Calculated properties

| crystal | case | method | remark | quadrupole coupling C_Q of ¹⁷O [MHz] |
|---|---|---|---|---|
| amorphous InGaZnO4 of low density (5.53 g/cm³) | O atom (bonded to 1 In and 2 Ga; 3.68 Å from the defect) at interstitial H (charge -1; as H on metal; nearest metals Ga at 1.5 Å, Ga at 2.5 Å, Zn at 2.8 Å, Ga at 3.3 Å and Ga at 3.4 Å) | LAK on r²SCAN geometries | such values missed their lab check; a learned potential made the glass; usually not the lowest form at this charge; includes a lasting rearrangement of the glass | 4.96 |